Simulation summary

initially bare W(110), after adsorbing 4.7 S per nm², 0.85 nm² cell by r2SCAN+rVV10 → mean atoms-in-molecules (AIM) charge by Bader partitioning for added S with W coordination number 3 -0.85 e, mean bonded S-W interatomic distance, added S attached to 3 W 2.437 Å
4H-SiC (P63mc), Si on C's site next to Si on C's site, 4H polytype, charge 0, Cs symmetry, local vibrational mode: the 2nd highest of 5, mainly a stretch of Si-Si, in a phonon gap by HSE06 at r2SCAN's lattice (remark: its lab check passed, but had no case like this) → mode frequency (harmonic) 681 cm⁻¹
β-Si3N4(0001) with 6.0 F and 6.0 NH per nm², ligand transfer F* + SiCl(CH3)3 → Cl* + SiF(CH3)3, which hands Cl to a top Si atom (originally bonded to 3 N and 1 F), 1.50 nm² cell by transition-state theory on RPBE//r2SCAN+rVV10 (remark: r2SCAN+rVV10 missed its lab check on barriers) → log10 r (r in s⁻¹ per free site) from the gas phase at 1 Torr, 150 °C -40.0, log10 r (r in s⁻¹ per free site) from the gas phase at 1 Torr, 250 °C -32.4, log10 r (r in s⁻¹ per free site) from the gas phase at 1 Torr, 350 °C -27.2
reaction H2* → 2 H* on Al-terminated RuAl(100) precovered with 7.4 CH3 per nm², A = 1.07 nm² by harmonic transition-state theory on RPBE//rev-vdW-DF2 → log10(k_rev/s⁻¹) at 300 °C, per site at unit coverages -1.4, log10 of the unblocked reaction probability per gas-surface encounter at 300 °C (no blocking by the layer) -13.2
gaseous Ga(CH2tBu)Cl2, name: dichloro(neopentyl)gallium by binary-encounter-Bethe (BEB) theory on Hartree-Fock orbitals with an ωB97M-V threshold (remark: this method missed its lab check) → peak electron-impact total ionization cross section (TICS) 21.3 Å²
zincite (ZnO), (Na_Zn + V_O) complex, net magnetization 0 μB (q = +1), 1 μB (q = 0) by HSE06 hybrid DFT (remark: one charge is never the lowest (negative U); from an extrapolated curve; such values missed their lab check) → structural relaxation energy of the q = 0 state from the atomic positions of the q = +1 state 1.01 eV, S (q = 0, from the q = +1 geometry) 56
a-In-Zn-O (cation ratio In:Zn = 1:2), O atom (bonded to 1 In and 2 Zn; 3.03 Å from the defect) at interstitial H (charge -1; as a hydroxyl; nearest metals Zn at 2.5 Å, Zn at 2.6 Å, Zn at 2.6 Å, In at 2.7 Å and In at 2.7 Å) by HSE06 on r2SCAN geometries (remark: such values missed their lab check; a learned potential made the glass; it may ionize in a larger cell; metals trap two of the electrons, and in HSE06 such forms are almost never as stable as charge +1; includes a lasting rearrangement of the glass) → ¹⁷O NMR quadrupolar coupling parameter C_Q 3.71 MHz
monoclinic HfO2 (P21/c), Si on Hf's site next to Zr on Hf's site, charge +1, spin 1/2, about C1 symmetry, nucleus: O with 3 Hf at 2.07 to 2.18 Å and 1 O at 2.18 Å, with the most spin by r2SCAN on HSE06 geometries → ¹⁷O CQ -6.81 MHz, atomic spin population (Voronoi partitioning) 0.478 electrons